First-principles data

With r2SCAN meta-GGA, we obtain for BiGaSbO6 in P-31c a closest Ga–O contact distance of 1.98 Å, a closest Sb–O contact distance of 1.98 Å and a closest Bi–O contact distance of 2.27 Å.
With r²SCAN+U, we obtain for Mg14ZnCrO16 in Pmmm a closest Mg–O contact distance of 2.01 Å, a closest Cr–O contact distance of 2.08 Å and a closest Zn–O contact distance of 2.09 Å.
With r2SCAN meta-GGA, we obtain for LaScAl2 in P4/mmm a closest Sc–Al contact distance of 2.94 Å and a closest La–Al contact distance of 3.32 Å.
With r2SCAN meta-GGA, we obtain for Ti2PtN in R-3m a closest Ti–N contact distance of 2.07 Å and a closest Ti–Pt contact distance of 2.77 Å.
With r²SCAN+rVV10, we obtain for LiTlDyCl5 in C2/c a closest Li–Cl contact distance of 2.34 Å, a closest Dy–Cl contact distance of 2.62 Å and a closest Tl–Cl contact distance of 3.13 Å.
With r2SCAN meta-GGA, we obtain for PdPt3Ga2 in Pmc21 a closest Pt–Ga contact distance of 2.54 Å and a closest Pd–Ga contact distance of 2.58 Å.
Calculations on BaCu2(PO4)2·H2O in P212121 with r2SCAN meta-GGA yield a closest H–O contact distance of 0.97 Å, a closest P–O contact distance of 1.51 Å, a closest Cu–O contact distance of 1.91 Å and a closest Ba–O contact distance of 2.73 Å.
With r2SCAN meta-GGA, we obtain for CaNiPdP2 in I-4m2 a P–P nearest-neighbor distance of 2.23 Å, a closest Ni–P contact distance of 2.38 Å, a closest Pd–P contact distance of 2.38 Å and a closest Ca–P contact distance of 3.06 Å.
With r2SCAN meta-GGA, we obtain for LaO2 in P-1 an O–O nearest-neighbor distance of 1.33 Å and a closest La–O contact distance of 2.36 Å.
Calculations on Zr2Rh6C in Fm-3m with r2SCAN meta-GGA yield a closest Rh–C contact distance of 2.03 Å and a closest Zr–Rh contact distance of 2.83 Å.
With r2SCAN meta-GGA, we obtain for Cu2FeAl in P4/mmm a Cu–Cu nearest-neighbor distance of 2.56 Å and a closest Fe–Al contact distance of 2.56 Å.
Calculations on Ba2GaAsN in P21/m with r²SCAN+rVV10 yield a closest Ga–N contact distance of 1.88 Å, a closest Ga–As contact distance of 2.49 Å and a closest Ba–N contact distance of 2.64 Å.